First-principles data

Calculations on the reaction B-O + HCl → B-Cl + H-O of one molecule with one B-O bond in borosilicate glass with a 4:15 molar ratio of boron to silicon (model composition Si30B8O72) (in the pre-reaction complex at a representative 1.37 Å B–O bond, attacked B coordinated by 3 O, leaving O by 1 B and 1 Si at 131° to the bond) with r²SCAN+rVV10 (remark: the glass is a bond-switching model) yield a distance of the departing oxygen atom from the attacked boron atom of 1.39 Å, a separation between the B under attack and the incoming molecule's Cl of 3.67 Å, a distance d(Cl–H) between the molecule's Cl and the H being transferred of 1.31 Å and an interatomic distance between the departing O and the migrating H of 1.71 Å.